r2SCAN-D4/SMD//B3LYP-D4 gives the aqueous cleavage of the In-As bond of In(OH)2(H2O)-AsH2 (a cluster model of InAs) by water (1 further explicit water, in pure water, hydrolysis) (remark: this method missed its lab check; includes the metal's uptake of water; the metal may hold too few waters) a ΔG_RC relative to isolated reactants (T = 25 °C) of -10.3 kJ/mol, a Gibbs energy of TS1 with respect to the separated reactants at 25 °C, step with 3 H transfers of 83.6 kJ/mol, a free-energy change at 25 °C from the separated reactants to the intermediate with the bond unbroken and no new group besides water on the metal of 44.0 kJ/mol and a Gibbs energy at 25 °C of the second transition state, where the indium–arsenic bond breaks, referenced to infinitely separated reactants of 57.2 kJ/mol.